Calculated properties

With hybrid DFT (HSE06), we obtain for monoclinic zinc cadmium gallium oxide ZnCdGa4O8 (C2/m) (+3.6% shear strain between [001] and [010]) a calculated band gap of 2.7 eV.